{"formula": "Li3Cu2Al3", "sg": "R3m", "xc": "r2SCAN", "depth of absorption at 30.4 nm by TDDFT [nm]": 60.2, "depth of absorption at 58.4 nm by TDDFT [nm]": 43.1, "reflectance at 30.4 nm by TDDFT [%]": 0.11, "reflectance at 58.4 nm by TDDFT [%]": 2.65}
{"formula": "CaZrMn4Si4", "sg": "P4/mmm", "xc": "r2SCAN", "depth of absorption at 30.4 nm by TDDFT [nm]": 18.2, "depth of absorption at 58.4 nm by TDDFT [nm]": 24.3, "reflectance at 30.4 nm by TDDFT [%]": 1.13, "reflectance at 58.4 nm by TDDFT [%]": 7.3}
{"formula": "MnFeGa2", "sg": "P4/mmm", "xc": "r2SCAN", "depth of absorption at 30.4 nm by TDDFT [nm]": 25.8, "depth of absorption at 58.4 nm by TDDFT [nm]": 15.5, "reflectance at 30.4 nm by TDDFT [%]": 0.31, "reflectance at 58.4 nm by TDDFT [%]": 5.5}
{"formula": "CaMn2Ge2", "sg": "I4/mmm", "xc": "r2SCAN", "depth of absorption at 30.4 nm by TDDFT [nm]": 28.6, "depth of absorption at 58.4 nm by TDDFT [nm]": 36.0, "reflectance at 30.4 nm by TDDFT [%]": 0.51, "reflectance at 58.4 nm by TDDFT [%]": 2}
{"formula": "Sc2Fe2Si2C", "sg": "C2/m", "xc": "r2SCAN", "depth of absorption at 30.4 nm by TDDFT [nm]": 9.1, "depth of absorption at 58.4 nm by TDDFT [nm]": 17.9, "reflectance at 30.4 nm by TDDFT [%]": 2.51, "reflectance at 58.4 nm by TDDFT [%]": 8.3}
{"formula": "Ca3Mo2O7", "sg": "Cmc21", "xc": "r2SCAN", "depth of absorption at 30.4 nm by TDDFT [nm]": 10.3, "depth of absorption at 58.4 nm by TDDFT [nm]": 9.5, "reflectance at 30.4 nm by TDDFT [%]": 3.36, "reflectance at 58.4 nm by TDDFT [%]": 5.61}
{"formula": "Ca4IrO6", "sg": "R-3c", "xc": "r2SCAN", "depth of absorption at 30.4 nm by TDDFT [nm]": 11.1, "depth of absorption at 58.4 nm by TDDFT [nm]": 9.8, "reflectance at 30.4 nm by TDDFT [%]": 4.3, "reflectance at 58.4 nm by TDDFT [%]": 5.2}
{"formula": "EuYSi4N7", "sg": "P63mc", "xc": "r2SCAN", "depth of absorption at 30.4 nm by TDDFT [nm]": 20.6, "depth of absorption at 58.4 nm by TDDFT [nm]": 8.4, "reflectance at 30.4 nm by TDDFT [%]": 1.65, "reflectance at 58.4 nm by TDDFT [%]": 13.3}
{"formula": "B2 FeRh", "sg": "Pm-3m", "xc": "r2SCAN", "depth of absorption at 30.4 nm by TDDFT [nm]": 13.0, "depth of absorption at 58.4 nm by TDDFT [nm]": 6.6, "reflectance at 30.4 nm by TDDFT [%]": 1.48, "reflectance at 58.4 nm by TDDFT [%]": 14.0}
{"formula": "Nb5GaC2", "sg": "Immm", "xc": "r2SCAN", "depth of absorption at 30.4 nm by TDDFT [nm]": 5.6, "depth of absorption at 58.4 nm by TDDFT [nm]": 10.8, "reflectance at 30.4 nm by TDDFT [%]": 5.31, "reflectance at 58.4 nm by TDDFT [%]": 18.2}
{"formula": "CoBe4", "sg": "I4/m", "xc": "r2SCAN", "depth of absorption at 30.4 nm by TDDFT [nm]": 51.0, "depth of absorption at 58.4 nm by TDDFT [nm]": 13.0, "reflectance at 30.4 nm by TDDFT [%]": 0.45, "reflectance at 58.4 nm by TDDFT [%]": 18.5}
{"formula": "CaAgZn", "sg": "C2/m", "xc": "r2SCAN", "depth of absorption at 30.4 nm by TDDFT [nm]": 16.0, "depth of absorption at 58.4 nm by TDDFT [nm]": 23.7, "reflectance at 30.4 nm by TDDFT [%]": 1.08, "reflectance at 58.4 nm by TDDFT [%]": 1}
{"formula": "CuAlOTe", "sg": "P4/nmm", "xc": "r2SCAN", "depth of absorption at 30.4 nm by TDDFT [nm]": 31.6, "depth of absorption at 58.4 nm by TDDFT [nm]": 14.8, "reflectance at 30.4 nm by TDDFT [%]": 0.28, "reflectance at 58.4 nm by TDDFT [%]": 7.2}
{"formula": "Ca3TlN", "sg": "Pm-3m", "xc": "r2SCAN", "depth of absorption at 30.4 nm by TDDFT [nm]": 16.9, "depth of absorption at 58.4 nm by TDDFT [nm]": 37.6, "reflectance at 30.4 nm by TDDFT [%]": 1.38, "reflectance at 58.4 nm by TDDFT [%]": 0.50}
{"formula": "double perovskite La2ZnIrO6", "xc": "r2SCAN", "depth of absorption at 30.4 nm by TDDFT [nm]": 14.8, "depth of absorption at 58.4 nm by TDDFT [nm]": 7.3, "reflectance at 30.4 nm by TDDFT [%]": 2.22, "reflectance at 58.4 nm by TDDFT [%]": 8.5}
{"formula": "AgAl3As2Te2", "sg": "P-4m2", "xc": "r2SCAN", "depth of absorption at 30.4 nm by TDDFT [nm]": 62.1, "depth of absorption at 58.4 nm by TDDFT [nm]": 39.3, "reflectance at 30.4 nm by TDDFT [%]": 0.07, "reflectance at 58.4 nm by TDDFT [%]": 2.62}